- BiMn₂O₆ (bismuth manganese oxide) [P3̄1m]: Boltzmann equation in r2SCAN+U coherence fraction κC/κL at 300 K (r2SCAN+U, BTE) 4.45 %, mean fractional linewidth ⟨Γ/ω⟩ at T = 300 K from the r2SCAN+U phonon Boltzmann equation 0.93 %
- Cd₆PtO₈ (cadmium platinum oxide) [Fm3̄m]: r²SCAN lattice thermal conductivity along the most conductive direction at 300 K (BTE, r2SCAN) 5.29 W/m·K
- Ti-Nb-In compound TiNb₄In [C2/m]: r²SCAN theoretical density 8.05 g cm⁻³, formation energy ΔEcp relative to the most competing phases 89 meV atom⁻¹, cohesive energy Ec 5.48 eV atom⁻¹, density of states at the Fermi level 1.00 per eV per atom
- PbMg30FeO32 [P4/mmm]: r2SCAN+U theoretical density 4.04 g cm⁻³, formation energy ΔEcp relative to the most competing phases 65 meV atom⁻¹
- defect chalcopyrite cadmium aluminum selenide [I4̄]: TASK calculated direct–fundamental bandgap difference (TASK) 0.00 eV
- zinc-blende cadmium(II) telluride, carriers: both: PBEsol, with HSE06's band energies best-axis electron mobility from a full-matrix-element calculation 1700 cm²/Vs, weighted electron mobility μ(m*_DOS/me)^(3/2) 48 cm²/Vs, electron transport lifetime τtr 97 fs, thermopower magnitude at an electron density of 10¹⁸ cm⁻³ from the same model 190 uV/K, acoustic-phonon resistivity share ρac/ρ for electrons (nearest 5%) 0.00 %, conduction-band density-of-states mass from the HSE06 band structure 0.09 m_0
- MgZnS2 [I-42d]: HSE V/N 21.4 Å3/atom
- Tc₂Si (technetium silicide) [Pnma]: r²SCAN shear modulus G 89 GPa, modulus of elasticity 238 GPa
- Ba-Zn-Ga compound Ba₃ZnGa [Amm2]: rev-vdW-DF2 theoretical density 4.68 g cm⁻³, formation energy ΔEcp relative to the most competing phases 47 meV atom⁻¹, density of states at the Fermi level 0.87 per eV per atom
- La₂Bi₂Ti₃O₁₂ (lanthanum bismuth titanium oxide) [I4/mmm]: r2SCAN+rVV10 theoretical density 7.20 g cm⁻³, formation energy ΔEcp relative to the most competing phases -3 meV atom⁻¹, cohesive energy Ec 6.35 eV atom⁻¹
- Ca2SiS4 [Pnma]: HSE calculated direct gap Eg^dir 4.26 eV
- Ca₂Ga₂SeS₄ [P3̄m1]: rev-vdW-DF2 total magnetic moment per atom 0.00 Bohr magnetons per atom